[DFT-r2SCAN] La4BiSb3 [Pm-3m], neutral La vacancy (next to 2 Bi and 4 Sb), 32-atom cell: mean outward relaxation of the nearest neighbours around the defect = 0.029 angstrom, maximum displacement of a host atom from its unrelaxed position = 0.059 angstrom